rev-vdW-DF2 gives gaseous Ag3(C5HF6N2)3 (C5HF6N2 has SMILES FC(F)(F)c1cc(C(F)(F)F)[n-]n1) (from the crystal with space group P-1, 2 formula units per primitive cell, an ordered model of a disordered crystal) a molecular dipole moment of 0.07 D and a mean r(Ag–N) of 2.065 angstrom. LC-ωPBE-D3(BJ)/SMD//B3LYP-D4 gives the cleavage of the Si–Cl bond in the Si(SiH3)3–Cl cluster model of halogen-etched silicon by OH⁻ in aqueous solution (no further explicit waters, etchant at 1 mol/L, direct path with no adduct) (remark: this method missed its lab check; the change with temperature is unreliable; rough, as its top isn't a saddle; with so few waters the barrier may be far off) a base-10 logarithm of the per-bond Eyring rate in s⁻¹ at 80 °C and an etchant concentration of 1 mol L⁻¹ of 8.2. harmonic transition-state theory on rev-vdW-DF2 gives *CHC + *O → *C2 + *OH on Rh(100) (remark: this method missed its lab check on barriers) a log10 of the site-normalized forward rate constant in s⁻¹ at unit coverages, 200 °C of 0.7, a log10 of the site-normalized forward rate constant in s⁻¹ at unit coverages, 300 °C of 2.8, a log10 of the site-normalized forward rate constant in s⁻¹ at unit coverages, 400 °C of 4.2 and a log10 of the backward rate constant in site⁻¹ s⁻¹ at 300 °C and unit coverages of 9.8. rev-vdW-DF2 predicts that the band of the O-H stretch of OH bonded to three Mg (2 modes per cell) at the reacting site after the step O-H* + Hf(NMe2)4 → O-Hf(NMe2)3* + HNMe2 on hydroxyl-terminated MgO(111) (bridging OH, 13.1 nm⁻²) (0.9 nm² cell) (remark: not checked against measurements; the product may have lower forms) has an out-of-plane IR intensity per cell of 5.3 km/mol. DFT-r2SCAN predicts that a Zn–N defect pair (Zn_Al–N_O) in corundum (Al2O3) (in its lowest form at each charge) (remark: the supercell may bias an open shell's anisotropy; not checked against measurements) has a slope of the defect formation energy versus biaxial strain in the (001) plane (tensile positive) for charge state 0 of -172 meV/%, a strain derivative of the defect formation energy for uniaxial stress along [100] (tensile strain positive), charge state 0, minimum over defect orientations of -92 meV/% and a strain derivative of the defect formation energy for uniaxial stress along [100] (tensile strain positive), charge state 0, maximum over defect orientations of -44 meV/%. RPBE on r2SCAN geometries gives Au diffusion via vacancies in Ru2Al3 (I4/mmm) (on Ru's site, paired with a vacancy of Ru) (remark: not checked against measurements) a binding energy of the solute–vacancy pair (positive values mean binding) of 0.26 eV. B2GP-PLYP-D3(BJ)//ωB97X-D3(BJ) gives the gas-phase dissociation MoCl2(NCMe)2 → MoCl(NCMe)2 + Cl (NCMe: acetonitrile) (remark: not checked against measurements) a bond dissociation energy (BDE) at 0 K of 2.82 eV. r2SCAN on HSE06 geometries predicts that an Y–N defect pair (Y_Hf–N_O) in zircon-type HfSiO4 (charge 0, spin 1, about Cs symmetry, nucleus: O with 1 Si at 1.62 Å, 1 Hf at 2.18 Å and 1 Y at 2.25 Å, 2.67 Å from the atom with the most spin) (remark: in a test radical the isotropic part was over 25% off the all-electron value) has an isotropic hyperfine parameter a for ¹⁷O of -4.88 MHz and an electron–nuclear dipolar coupling constant T for ¹⁷O (A∥ = A_iso + 2T) of -1.70 MHz. PBEsol ΔSCF on HSE06+D3(BJ) geometries predicts that an S atom (bonded to 3 W at 2.37 Å; 3.2 Å from the defect's centre; 1.4 Å into the monolayer WS2 from the other interface) at an S vacancy (charge 0; 1.5 Å into the monolayer WS2 from the interface) in a stack of monolayer WS2 capped with amorphous HfO2 (remark: atoms' shifts narrowly missed their lab check; one small model of the interface) has a ΔEB(S 2p) relative to the mean defect-free monolayer WS2 line of -0.13 eV, an initial-state part of the S 2p shift (relative to the mean line inside the monolayer WS2 without the defect) of -0.14 eV and a final-state (screening) part of the S 2p shift (relative to the mean line inside the monolayer WS2 without the defect) of 0.01 eV. DFT-r2SCAN predicts that an O atom (bonded to 3 In and 1 Ga at 1.98 to 2.53 Å) in a-InGaO (In:Ga = 2:1) (defect-free, quenched sample 3) (remark: such values missed their lab check; a learned potential made the glass) has a nuclear quadrupole coupling constant C_Q of ¹⁷O of 3.88 MHz and a ηQ of 0.27. HSE06 on r2SCAN geometries gives an O atom (bonded to 2 Ga and 1 Zn; 2.42 Å from the defect) at an O vacancy with one H 2.5 Å away (charge -1; as H on metal; the missing O was bonded to 2 In, 1 Ga and 1 Zn; the metals nearest to the vacant site are In at 1.8 Å, In at 1.9 Å, Ga at 2.3 Å, Zn at 2.5 Å and Zn at 3.7 Å) in amorphous In-Ga-Zn oxide (In:Ga:Zn = 1:3:2) (remark: such values missed their lab check; a learned potential made the glass; metals trap two of the electrons, and in HSE06 such forms are almost never as stable as charge +1) a nuclear quadrupole coupling constant C_Q of ¹⁷O of 5.47 MHz. RPBE + harmonic transition-state theory on rescaled rev-vdW-DF2 geometries and vibrations gives inward diffusion of O at the N-terminated ε-TaN(10-11) surface (the most weakly bound atom of an adsorbed layer of 9.5 O atoms/nm² (8 per cell), with the others left on the surface, from its most stable site on the surface to that up to 2.15 Å deep) (remark: not checked against measurements; the layer reconstructs the surface, and other reconstructions may be lower; metastable, as a structure with a displaced host atom lies lower; the highest saddle may be that of a move along the surface; the saddle leads to a state with a displaced host atom) a log₁₀(k/s⁻¹) at 200 °C of -8.8, a log₁₀(k/s⁻¹) at 300 °C of -5.0 and a log₁₀(k/s⁻¹) at 400 °C of -2.3. PBEsol ΔSCF on r2SCAN+rVV10 geometries gives a C atom (bonded to H, 2 C and Ru, and to Mo of the surface; C-C 1.43 to 1.50 Å, C-Ru 2.25 Å, C-surface Mo 2.55 Å) of intact adsorbed (benzene)(1,3-cyclohexadiene)ruthenium on bare Mo(110) (coverage 0.89 per nm²) (remark: its lab check passed, but had no case like this; partly dissociated, with a bond stretched by over 18%) a C 1s binding energy (referenced to the Fermi level, calibrated to one measured line) of 284.53 eV. r2SCAN on a learned potential's geometries predicts that an additional O atom in a-NbN (mean over cells) (remark: a learned potential made the glass) has an average site-to-site jump length along the minimum-barrier percolating pathway of 1.3 angstrom. RPBE gives Au/Fe(100) (single adatom) an energy change when the adatom swaps with a surface atom of 0.596 eV. DFT-HSE06 gives interstitial O in amorphous InGaZnO4 of low density (4.75 g/cm³) (at a site where it rests at charge 0 as a peroxide ion, with O bonded to Ga at 1.91 Å, In at 2.21 Å, and O bonded to Zn at 2.06 Å, In at 2.22 Å, Fermi level at the conduction band minimum, against ½O2) (remark: a learned potential made the glass; not checked against measurements, and a related check on crystals missed; one site in one model; a lower form exists) an energy of formation for charge state 0 of 0.83 eV.